Calculations on Zn2BC2 (I4/mmm) with MS-B86bl yield a formation enthalpy of 0.73 eV per atom.

Calculations on MgTiN2 (Pmmn) with RS-DDH yield a calculated bandgap of 1.56 eV.

Calculations on TaIrRhZn (Imm2) with hybrid DFT (HSE06) yield a V/N of 14.6 Å^3/atom.

With HSE06+D3, we obtain for AgAuN4Te2 (P-1) ([010] axis strained uniaxially by +0.75%) a calculated direct band gap of 1.163 eV, a strain-induced change in total energy of 0.043 meV/atom and a uniaxial stress (tension positive) of 0.077 GPa.

With DFT (LDA), we obtain for Pb5S2Se3 (Immm) (remark: doubtful: the gap is so narrow that the bands may be inverted) a directionally averaged hole effective mass (harmonic mean) of 0.105 m0.

Calculations on InGaZnO4 (R3m) (-4.5% uniaxial strain along [11-20]) with optPBE-vdW yield a strain-induced change in total energy of 12.78 meV/atom and a uniaxial stress (tension positive) of -7.473 GPa.

With DFT (PBEsol), we obtain for Ga2Al3As5 (Cm) (under 2 GPa) a calculated direct band gap of 1.462 eV.

With DFT (r2SCAN), we obtain for Cu2CdSiSeTe3 (Cm) a lowest Γ-point phonon frequency excluding acoustic modes (imaginary reported as negative) of 45.25 cm⁻¹.